First-principles data

Formula  Symmetry  Case  Theory  Remark  Result
bare CoSi2(111), ending in a Si-Co-Si trilayer  -  ordered monolayer of the amine C8H19N (R-NH2 → RNH2*, R = octyl), 3.28 molecules/nm², 2 per cell  BEEF-vdW on rev-vdW-DF2 geometries  this kind of calculation missed its lab check; such changes were mostly too negative  work function difference (coated minus uncoated) -2.81 eV
an As vacancy near the interface of Al2O3 on As-terminated In0.5Ga0.5As(001)  -  1.1 Å into the In0.5Ga0.5As from interface 1, the upper As-terminated (001) face of In0.5Ga0.5As against Al2O3, at a site bonded to 1 Al + 1 Ga + 1 In  TASK  one site in one model; one charge is only metastable; a charge may be bound only by the small cell; the same calculation in HSE06 missed its lab check  ε(0/-1) − E$_{VBM}$, In$_{0.5}$Ga$_{0.5}$As 1.11 eV
a-WO$_3$  -  reaction W-O + HBr → W-Br + H-O of one molecule with one W-O bond, at one 1.7 Å bond picked for a low transition state, with the attacked W bonded to 5 O, and the leaving O to 1 W  rev-vdW-DF2 on r²SCAN+rVV10 geometries  barely checked against measurements; a learned potential made the glass; its cells are open ones, with large voids; probably about 0.2 eV too low, to judge by coupled cluster on molecules; the search is unsure in glasses with a metal; the attacked bond doesn't fully break  ΔE‡ (relative to the separated gas molecule and glass) -0.14 eV; activation energy E$_a$ from the lowest-energy pre-reaction state at the bond 0.25 eV
Ti(CH$_3$)Cl$_2$* dissociating to TiCl$_2$* + CH$_3$* on Si/Ti-terminated C54 TiSi$_2$(131) in the a < b < c axis convention  -  -  harmonic transition-state theory on rev-vdW-DF2  this method missed its lab check on barriers  log10 of the rate constant of the forward reaction in s⁻¹ at 200 °C 8.6; log10 of the rate constant of the forward reaction in s⁻¹ at 300 °C 9.2; log10 of the rate constant of the forward reaction in s⁻¹ at 400 °C 9.6; log10 of the reverse rate coefficient in s⁻¹ per surface site at 300 °C, for unit coverages of the reacting species 8.9
H transfer from adsorbed cyclo[CH$_2$CH$_2$CH$_2$CHCHCH] to the Rh(100) surface to form adsorbed chd  -  chd: 1,3-cyclohexadiene  r²SCAN+rVV10//rev-vdW-DF2  not checked against measurements  energy of reaction with all species adsorbed separately -0.48 eV
W  Im-3m  randomly placed Mo atoms on W sites, 6.0 per 100 lattice sites, atoms at rest, averaged over directions  r²SCAN + Kubo-Greenwood on PBEsol geometries  the extrapolation to zero broadening is over 20% unsure; may be somewhat high, as the method gives the perfect crystal a resistivity too; spin-orbit coupling, which is left out, would probably raise it  residual electrical resistivity 0.44 μΩ·cm; residual electrical resistivity normalized by defect concentration 0.073 μΩ cm per % of sites
zincblende BN  -  Pb$_{B}$ center  hybrid DFT (HSE06)  -  nearest-neighbour Pb–N distance, charge state +1 1.93 angstrom; off-center displacement of Pb (charge state +1) 0.01 angstrom; nearest-neighbour Pb–N distance, charge state 0 1.98 angstrom; off-center displacement of Pb (charge state 0) 0.00 angstrom
e + HfCl$_3$(NCO) → Cl + HfCl$_2$(NCO)+ + 2e (dissociative ionization, gas phase)  -  -  CCSD(T)//ωB97X-D3(BJ)  not checked against measurements  thermochemical threshold E$_{th}$(0 K) 12.82 eV
Bi on Ru's site in amorphous Ru50Ta50  -  mean over sites  PBEsol on r²SCAN geometries  not checked against measurements; a learned potential made the glass; some hops differ from the host atom's; only 1 site gave a value; sites were chosen for an easy hop of the host's atom  binding energy to a neighboring Ru vacancy (positive = attractive) 0.44 eV
hydroxylated ZrO$_2$(001) of the monoclinic phase, with 7.5 bridging OH groups per nm²  -  reaction O-H* + WF6 → O-WF5* + HF (first ligand exchange), 1.07 nm² surface cell  r²SCAN+rVV10  -  highest occupied orbital energy E$_{HOMO}$ of the unreacted slab (vacuum level at zero) -7.10 eV; energy of the slab's lowest unoccupied state relative to the vacuum level before reaction -2.71 eV; Δμ$_⊥$ per cell (TS minus unreacted surface, positive toward vacuum) -0.67 e Å
protonolysis reaction Pt(CH$_3$)F(CO)$_2$(g) + HF(g) → PtF$_2$(CO)$_2$(g) + CH$_4$(g)  -  -  ωB97X-D3(BJ)  -  reacting Pt-C bond length in reactant 1 2.05 angstrom; BO_Mayer(Pt–C) of the reacting bond in reactant 1 0.91; q(Pt) (Hirshfeld, reactant 1) 0.34 e; r(H-F) for the reacting bond of reactant 2 0.93 angstrom; second-reactant Mayer bond order for the H–F bond that undergoes reaction 0.97
cubic BN (F-43m) with S at 3.12% of the N positions and a dopant density of 2.7 × 10²¹ /cm³  -  periodic dopants in the neutral charge state, lattice vectors of the r2SCAN-relaxed undoped host, spin-orbit effects omitted  TASK on r²SCAN geometries  not checked against measurements  calculated undoped host band gap 5.444 eV
bare zinc-blende ZnS(110)  -  Hf atom (bonded to 4 Cl, and to 2 S and Zn of the surface) of intact adsorbed HfCl4, coverage 0.82 per nm²  r²SCAN ΔSCF on r²SCAN+rVV10 geometries  not checked against measurements; less sure, as electrons probably drifted into a level that the hole pulls down; less sure for a transition metal in a compound  ΔE$_B$(Hf 4f7/2) relative to Hf bound to 4 Cl in HfCl$_4$(g) -1.47 eV; final-state contribution to the Hf 4f7/2 core-level shift relative to Hf bonded to 4 Cl in gas-phase HfCl$_4$ -1.54 eV
hydroxylated MgO(111), with 13.1 bridging OH per nm²  -  band of the umbrella of CH3 bonded to N (6 modes per cell) at the reacting site after the step O-H* + Hf(NMe2)4 → O-Hf(NMe2)3* + HNMe2, 0.9 nm² cell  r²SCAN+rVV10  not checked against measurements; the product may have lower forms  absolute IR intensity A per cell (E-field perpendicular to the surface) 0.7 km/mol
4H-SiC  -  (B$_{Si}$–F$_{C}$) defect complex, 4H polytype, charge +1, spin 1/2, on the hexagonal site of Si and the quasi-cubic site of C, about C1 symmetry, nucleus: Si with 4 C at 1.89 to 1.92 Å, 3.11 Å from the atom with the most spin  DD-PBE0 on HSE06 geometries  this charge is never the stable one  Voronoi atomic spin population ρ 0.018 electrons
reaction Co(iPr-amd)2* → Co(CH3CH(CH2)NC(CH3)NCH(CH3)CH3)(iPr-amd)* + H* on Co/Si-terminated CoSi(100) precovered with 2.6 CH3 per nm²  -  1.56 nm² cell, iPr-amd: N,N'-diisopropylacetamidinate  harmonic transition-state theory on optB88-vdW//rev-vdW-DF2  the same calculation in rev-vdW-DF2 missed its lab check on clean surfaces' barriers; a bond is so stretched that an adsorbate may be little more than its pieces; may be too fast, as any rise to the separated fragments isn't counted  log10 of the rate constant of the forward reaction in s⁻¹ at 200 °C 1.2; log10 of the rate constant of the forward reaction in s⁻¹ at 300 °C 3.3; log10 of the rate constant of the forward reaction in s⁻¹ at 400 °C 4.8
the aqueous cleavage of the Si-H bond of SiH(SiH3)F-H (a cluster model of silicon) by F⁻  -  3 further explicit waters, etchant at 1 mol/L, associative path  r²SCAN-D4/SMD//B3LYP-D4  this method missed its lab check; the change with temperature is unreliable  log10 of the per-bond transition state theory rate in s⁻¹ at 80 °C in 1 M etchant 1.0
the reaction Cu(hfac)(vtms)* + H* → Cu(vtms)* + Hhfac* on Al-terminated θ-CuAl2(001) precovered with 13.7 H per nm²  -  1.83 nm² cell, Hhfac: hexafluoroacetylacetone (enol), hfac: hexafluoroacetylacetonate, vtms: vinyltrimethylsilane, SiC5H12  r²SCAN+rVV10//rev-vdW-DF2  the same calculation in rev-vdW-DF2 missed its lab check on clean surfaces' barriers; the surface itself rearranges; the layer rearranges into a higher form than its reference, and a lower one may exist; it may split as it lands; may include a further rebuilding of the surface  ΔE‡ from the separately adsorbed reactants 2.09 eV
zinc-blende SiGe  F-43m  Y on Si's site, an ordered alloy, charge 0, spin 1/2, about Cs symmetry, nucleus: Si with 4 Ge at 2.39 to 2.40 Å, 5.5 Å from the atom with the most spin, mean of 3 alike  hybrid DFT (HSE06)  sensitive to the k-mesh; rough, as it's sensitive to the k-mesh; the isotropic part lacks core polarization  weakest principal silicon-29 hyperfine coupling -21.0 MHz; ²⁹Si A-tensor principal component of second-largest magnitude -21.4 MHz; ²⁹Si HF tensor principal value A$_{ii}$ (largest in magnitude) -33.1 MHz
a-In-Ga-O (cation ratio In:Ga = 1:1)  -  Ga atom (neighbours O at 1.85, 1.86, 1.86, 2.04 and 2.15 Å; nearest metal Ga at 2.94 Å; 2.53 Å from the defect) at interstitial H (charge +1; as a hydroxyl; nearest metals Ga at 2.5 Å, In at 2.6 Å, In at 2.9 Å, Ga at 3.1 Å and Ga at 3.2 Å)  DFT (r2SCAN)  such values missed their lab check; a learned potential made the glass  ⁷¹Ga quadrupole coupling constant (C_Q) 23.3 MHz; η$_Q$ 0.74
reaction Ir(EtCp)(CO)2* → Ir(CO)2* + (EtCp)* on Ir(111)  -  -  harmonic transition-state theory on rev-vdW-DF2  this method missed its lab check on barriers; an adsorbate's ring lies on the surface, and has nearly left its metal  log10 of the rate constant of the forward reaction in s⁻¹ at 200 °C 9.1; log10 of the rate constant of the forward reaction in s⁻¹ at 300 °C 9.9; log10 of the rate constant of the forward reaction in s⁻¹ at 400 °C 10.4
bond-breaking attack by aqueous HF, with H$_3$O⁺ present, on the Ti–O bond of the Ti-silicate model cluster Ti(OSiH$_3$)$_2$(OH)–OSiH$_3$  -  3 more waters included explicitly, 1 mol dm⁻³ etchant with its components already associated, metal first takes up the new ligand  ωB97M-V/C-PCM//B3LYP-D4  this method missed its lab check; the change with temperature is unreliable; the metal has fewer neighbors than in many solids, so may react far more easily than its film; the metal may hold too few waters; ωB97M-V's barriers on metals are below measured ones; forms with a further bridge, which can be much lower, were left out  log10 of the Eyring rate constant per bond (s⁻¹) at 80 °C and 1 M preassociated etchant 7.3
wurtzite GaN  P63mc  Re on Ga's site, charge +2, spin 1, about C3v symmetry, nucleus: Ga with 4 N at 1.93 to 2.03 Å, 3.27 Å from the atom with the most spin, mean of 3 alike  hybrid DFT (HSE06)  -  ⁶⁹Ga quadrupolar coupling constant C$_Q$ 26.6 MHz; quadrupolar asymmetry parameter η$_Q$ 0.01; Voronoi atomic spin population ρ 0.013 electrons; spin-up minus spin-down s occupation in the atom's PAW sphere 0.003 electrons; site-projected net spin of p character (PAW sphere) 0.009 electrons; d-orbital spin population in the atom's PAW sphere 0.003 electrons
α-cristobalite SiO2(101) with 4.9 single silanols per nm², after adding 2.5 HF per nm²  -  one impact of a neutral 50 eV Ar atom, incident along the normal, on a line that passes 1.30 Å from O 1.1 Å below the top and 0.26 Å from Si 2.1 Å below the top, slab at 0 K, depths below the host's highest atom, negative above it  r²SCAN molecular dynamics  one trajectory, not a mean  projectile kinetic energy E$_k$ at time 26.2 fs 35.60 eV; projectile kinetic energy E$_k$ at time 32.1 fs 10.23 eV; projectile kinetic energy E$_k$ at time 50.3 fs 2.30 eV; projectile kinetic energy E$_k$ at time 128.3 fs 1.09 eV; projectile kinetic energy E$_k$ at time 208.8 fs 1.10 eV; projectile kinetic energy E$_k$ at time 262.2 fs 1.08 eV
OH-terminated α-Al$_2$O$_3$(0001) with a bridging-OH coverage of 15.3 per nm²  -  reaction O-H* + (O)2Al(OiPr)* → (O)3Al* + iPrOH (later ligand exchange; following O-H* + AlMe2(OiPr) → O-AlMe(OiPr)* + CH4 and then O-H* + O-AlMe(OiPr)* → (O)2Al(OiPr)* + CH4; the grafted Al is bonded to two O and one OH of the surface), surface cell area 1.37 nm²  transition-state theory on HSE06-D3(BJ)//r²SCAN+rVV10  r2SCAN+rVV10 missed its lab check on barriers; the products lie above the transition state  log10 of the rate coefficient for crossing the barrier, in s⁻¹, at 100 °C 4.1; log10 of the rate coefficient for crossing the barrier, in s⁻¹, at 200 °C 6.0; log10 of the rate coefficient for crossing the barrier, in s⁻¹, at 300 °C 7.2; log10 of the rate coefficient for crossing the barrier, in s⁻¹, at 400 °C 8.0
uncovered (110) face of molybdenum  -  band of the antisymmetric C-H stretch of CH3 bonded to C (mixed with the antisymmetric C-H stretch of CH2 bonded to C and Zn; the 2nd highest in wavenumber of 3 such; one mode per cell) at the reacting site after the step ZnEt2 → ZnEt* + Et*, 1.1 nm² supercell  rev-vdW-DF2  not checked against measurements; the product may have lower forms  absolute IR intensity A per cell (E-field perpendicular to the surface) 0.5 km/mol
clean (010) surface of β-Ga$_2$O$_3$  -  surface Ga atom (bonded to 4 O; 1.8 Å below the adsorbate-free surface's top heavy atom) beside reacted Si2Cl6 (split into Cl4Si2 (on O) and 2 × Cl (on Ga)), at a coverage of 0.73/nm²  PBEsol ΔSCF on r²SCAN+rVV10 geometries  its lab check passed, but had no case like this; the surface is metastable, as it has a lower form; other products may be lower  binding energy offset of the gallium 2p3/2 photoemission peak from the substrate's own peak 0.80 eV
Mo(C$_6$H$_6$)$_2$(g) + 2 SiH$_3$CH$_3$(g) = MoSi$_2$(s) + 2 C$_6$H$_6$(g) + C$_2$H$_4$(g) + 4 H$_2$(g)  -  -  CCSD(T) with measured sublimation enthalpies and rev-vdW-DF2's formation energy of the solid  -  heat of reaction at 298 K (ΔH) -1.91 eV
wurtzite BeO  P63mc  Li on Be's site next to Li on Be's site, in its lowest form at each charge  hybrid DFT (HSE06)  its two charges lie on unlike sites or axes; not checked against measurements  (0/1-) defect level above the top of the valence band 0.95 eV; pressure coefficient of the (0/-1) transition level relative to the valence band maximum -9 meV/GPa; rate of change with pressure of E$_C$ − E$_T$ for the (0/-1) level 59 meV/GPa
the aqueous cleavage of the Si-O bond of SiF3-OSi(OH)3 (a cluster model of SiO2) by H2O2 (keeping its O-O bond)  -  3 further explicit waters, etchant at 1 mol/L, associative path  ωB97M-V/C-PCM//B3LYP-D4  this method missed its lab check  Gibbs free energy barrier at 25 °C (largest rise from the reactants or any preceding minimum) 64.6 kJ mol⁻¹; log10 of the per-bond transition state theory rate in s⁻¹ at 25 °C in 1 M etchant 1.5
B3-type Al$_{0.67}$Sc$_{0.33}$N with cation-site occupancies of 8.33% Mg and 8.33% Si  -  zero pressure, one Al$_{24}$Sc$_{16}$Si$_4$Mg$_4$N$_{48}$ SQS  r²SCAN+rVV10  not checked against measurements  ΔE vs. wurtzite (B4) 88.5 meV per formula unit
Zn/Ti co-substituted GaN in the layered hexagonal phase, kept flat, with cation-site fractions of 8.33% and 8.33%, respectively  -  in-plane lattice fixed to that of wurtzite (0001) at -2% biaxial strain, one Ga$_{40}$Zn$_4$Ti$_4$N$_{48}$ special quasirandom structure  r²SCAN+rVV10  -  effective number of nearest neighbors of N 3.1; average length of bonds to N 1.828 angstrom